We ran DFT (PBE) on zirconia (space group P4₂/nmc) ((110) in-plane biaxial strain of -3%) and found that its out-of-plane strain normal to (110) is 1.222 %.

We ran DFT (r2SCAN) on MgCu6Zn (space group P4/mmm) (+0.8% biaxial strain in the (110) plane) and found that its out-of-plane strain normal to (110) is -0.652 %.

When Al5 Cu1 W2 (space group P4/mmm) ((110) in-plane biaxial strain of -1.6%) is calculated with DFT (PBE) (remark: doubtful), the out-of-plane strain normal to (110) is 0.544 %.

We ran DFT (PBEsol) on Nd2NiO4 (space group I4/mmm) (-1% biaxial strain in the (110) plane) and found that its out-of-plane strain normal to (110) is 0.588 %.

When Bi1 In2 Sb1 (space group P4mm) ((110) in-plane biaxial strain of +2.4%) is calculated with PBE+D3(BJ), the out-of-plane strain normal to (110) is -1.855 %.

When stannous fluoride (space group P4₁2₁2) ((110) in-plane biaxial strain of -1%) is calculated with DFT (PBE), the out-of-plane strain normal to (110) is 0.106 %.

We ran DFT (PBE) on CdZnS2 (space group P-4m2) (+0.5% biaxial strain in the (110) plane) and found that its out-of-plane strain normal to (110) is -0.650 %.

When Hg4 S2 Se1 Te1 (space group P4̄m2) ((110) in-plane biaxial strain of +2.4%) is calculated with DFT (PBEsol), the out-of-plane strain normal to (110) is -3.641 %.